{"compound": "gas-phase dissociative electron attachment e⁻ + Si(NMe2)3(NEtMe) → Si(NMe2)3 + NEtMe⁻", "method": "ωB97M-V//ωB97X-D3(BJ)", "remark": "not checked against measurements", "thermochemical reaction threshold ΔE(0 K) [eV]": 3.75}
{"compound": "electron-impact cracking of TeOBr gas to TeBr⁺ + O + 2e⁻", "method": "PBE0-D3(BJ)//ωB97X-D3(BJ)", "remark": "not checked against measurements", "thermochemical reaction threshold ΔE(0 K) [eV]": 12.14}